DFT results

Sc4Co7Ge6 in Im-3m, +1.6% [111] uniaxial strain by PBEsol → DOS within ~0.4 eV of E_F 0.595 states/eV per atom
W3NbS4Te4 in Pm, under biaxial strain of +2.4% in the (010) plane by r2SCAN+D3(BJ) → DOS within ~0.4 eV of E_F 0.316 states/eV per atom, strain energy E_s 5.906 meV per atom, ⟨σ_∥⟩ (tension positive) 1.748 GPa
Ta2NbN3 in P-3m1 by PW91 → DOS within ~0.4 eV of E_F 0.272 states/eV per atom
As2GaN3 in Pm by PBE → DOS within ~0.4 eV of E_F 0.122 states/eV per atom
Li2Pb5 in P4/mbm by PBE (remark: doubtful: the k-mesh, or the interpolation on it, may be too coarse) → DOS within ~0.4 eV of E_F 0.411 states/eV per atom
Hf2TaNbN4 in P-6m2, P-6m2 order with 40% unlike pairs by r2SCAN → DOS within ~0.4 eV of E_F 0.343 states/eV per atom, energy relative to the P3m1 ordering with 20% unlike pairs 8.514 meV per atom
RuGe2 in Cmce, under biaxial strain of -2% in the (001) plane by PBEsol → DOS within ~0.4 eV of E_F 0.586 states/eV per atom, strain energy E_s 5.055 meV per atom, ⟨σ_∥⟩ (tension positive) -2.115 GPa
Hf5NbC2N4 in P-3m1 by PBE → DOS within ~0.4 eV of E_F 0.296 states/eV per atom
AlSb in Pmmn by PBE → DOS within ~0.4 eV of E_F 0.479 states/eV per atom
LiFeNbO4 in Imma by PBE → DOS within ~0.4 eV of E_F 0.344 states/eV per atom, spin polarization near the Fermi level -86.26 %, maximum local spin moment 3.570 μ_B
TiTe2 in Fd-3m by PBEsol → DOS within ~0.4 eV of E_F 0.514 states/eV per atom
Ag2Ni3SbO8 in R-3m, 8 GPa by LDA → DOS within ~0.4 eV of E_F 0.444 states/eV per atom, spin polarization near the Fermi level 65.65 %, maximum local spin moment 0.730 μ_B
TiWN2 in P-6m2 by WC → DOS within ~0.4 eV of E_F 0.550 states/eV per atom
Sc3HfCu8 in R3m by r2SCAN → DOS within ~0.4 eV of E_F 0.754 states/eV per atom
V2Sn3S8Se2 in P3m1 by PBE+D3(BJ) → DOS within ~0.4 eV of E_F 0.426 states/eV per atom, spin polarization near the Fermi level 71.68 %, maximum local spin moment 1.230 μ_B
ZnIn2P2Br2 in R3m by r2SCAN → DOS within ~0.4 eV of E_F 0.269 states/eV per atom